First-principles data

1. Al1 As16 In19 Sb4 (space group P1, triclinic): HSE06 hybrid DFT total magnetic moment per atom 0.0 μ_B/atom
2. B2 Ir5 Mg2 Ni1 (space group P4/mbm, tetragonal): r2SCAN meta-GGA mass per unit volume 14.33 g/cm³, decomposition energy ΔEd (compound minus competing phases) -22 meV atom⁻¹, cohesion energy 6.04 eV per atom, total density of states (TDOS) at EF 0.37 per eV per atom
3. C3 Nb2 Sc2 (space group R-3m, rhombohedral): r2SCAN meta-GGA incompressibility 158 GPa
4. B3 Hf2 Nb1 Rh2 (space group Cmcm, orthorhombic): DFT (PBEsol) incompressibility 233 GPa
5. Nb6 O1 (space group Pmma, orthorhombic): r2SCAN meta-GGA enthalpy of formation -0.6 eV per atom
6. ZnBeSe2 (space group Pmc21): r2SCAN+rVV10 G-modulus 40 GPa, E 101 GPa
7. K1 Na1 O6 Ta2 (space group R3, rhombohedral): HSE06 hybrid DFT computed band gap Eg 3.8 eV
8. O4 Ti1 V2 (space group P1, triclinic): r2SCAN meta-GGA G-modulus 80 GPa, E 207 GPa
9. potassium auride (KAu) (space group Pm-3m, cubic): r2SCAN+rVV10 incompressibility 21 GPa
10. Ga1 H4 In1 P4 Zn1 (space group P-42_1m, tetragonal): HSE06 with spin-orbit coupling where it matters, at 300 K m*_DOS,h (HSE06) 2.26 mₑ
11. Ni1 Pd1 Sb2(11-20) surface (space group P-3m1, trigonal), without spin polarization: r2SCAN+rVV10 work function φ 4.8 eV
12. magnesium selenide (MgSe) (space group P6_3/mmc, hexagonal): HSE06 hybrid DFT computed minimum vertical gap between the valence and conduction bands 2.90 eV, computed electronic band gap Eg with SOC included 2.86 eV [experiment: MgSe (zinc blende, F-43m): band gap 4.05 eV (300 K)]
13. C3 Hf1 Zr3 (space group Pm-3m, cubic): r2SCAN meta-GGA total magnetic moment per atom 0.0 μ_B/atom
14. As1 Hg3 O5 (space group P2_1/c, monoclinic): r2SCAN meta-GGA total magnetic moment per atom 0.0 μ_B/atom
15. Co2 Ir5 Mn1 (space group Amm2, orthorhombic): r2SCAN meta-GGA max. atomic moment 3.30 μB, saturation magnetization 0.00 T, modulus of the electron spin polarization P(EF) 0.00 %, magnetic energy difference ΔE = E_other − EFM (lowest-energy other order) -60 meV per magnetic atom
16. Cd1 In1 Rh1 (space group Fddd, orthorhombic): r2SCAN meta-GGA G-modulus 31 GPa, E 84 GPa
17. bismuth orthoborate (BiBO3) (space group P2_13, cubic): DD-r2SCANH with spin-orbit coupling computed band gap Eg 6.8 eV
18. Cd4PtO6 (space group R-3c): HSE06 hybrid DFT computed band gap Eg 1.5 eV
19. Hg7 Mg8 Ti1(108) surface (space group P4mm, tetragonal): r2SCAN meta-GGA (remark: on the second side of (108), next to Ti) r2SCAN E_act for H2_ads dissociation 0.28 eV, E_ads(dissociated H2, adjacent fragments, r2SCAN) -1.00 eV, r²SCAN transition state energy for dissociative chemisorption of H2 -0.05 eV
20. Ag1 Li1 S3 Si1 (space group C222_1, orthorhombic): r2SCAN+rVV10 atomic volume 20 Å^3/atom
21. F2 Hf8 O15 (space group P-1, triclinic): r2SCAN meta-GGA atomic volume 11 Å^3/atom
22. Al4 As7 In4 Sb1 (space group P2, monoclinic): HSE06 hybrid DFT computed electronic band gap Eg with SOC included 1.26 eV
23. Mg15 O16 Pt1(001) surface (space group P4_2/mmc, tetragonal): r2SCAN meta-GGA (remark: perhaps lowered by a distortion) surface energy γ 0.3 J/m^2
24. B2 Co3 Y1(0001) surface (space group P6/mmm, hexagonal): r2SCAN meta-GGA surface energy γ 2.4 J/m^2
25. AgSCN (space group C2/c): r2SCAN meta-GGA enthalpy of formation 0.2 eV per atom [experiment: formation enthalpy 21 kcal/mol, or 0.228 eV/atom (thiocyanate, 298 K)]
26. Li4Ir3Al5 (space group Imm2): r2SCAN meta-GGA mass per unit volume 7.59 g/cm³, decomposition energy ΔEd (compound minus competing phases) -4 meV atom⁻¹, cohesion energy 4.51 eV per atom, total density of states (TDOS) at EF 0.34 per eV per atom
27. orthorhombic perovskite gadolinium orthogallate: r2SCAN meta-GGA frequency of the lowest-lying optic mode at the zone centre 90 1/cm
28. tin sesquioxide (Sn2O3) (space group R-3, rhombohedral): G0W0 with the Bethe-Salpeter equation (from r2SCAN) (remark: estimated for the indirect exciton, with the direct one at 3.95 eV) computed optical bandgap at the G0W0/BSE level 3.69 eV
29. Ba2GaSbO6 (space group Fm-3m): r2SCAN meta-GGA mass per unit volume 7.13 g/cm³, decomposition energy ΔEd (compound minus competing phases) -7 meV atom⁻¹, cohesion energy 5.07 eV per atom
30. N8 Te1 Ti8 (space group Cmmm, orthorhombic), without spin polarization: r2SCAN meta-GGA enthalpy of formation -1.7 eV per atom
31. C1 Sc2 Zr1 (space group R-3m, rhombohedral): r2SCAN meta-GGA enthalpy of formation -0.3 eV per atom
32. La2 Mn3 P4 Rh1 (space group P-4m2, tetragonal): r2SCAN meta-GGA (remark: the magnetic order is undecided) max. atomic moment 3.52 μB, saturation magnetization 0.24 T, modulus of the electron spin polarization P(EF) 29 %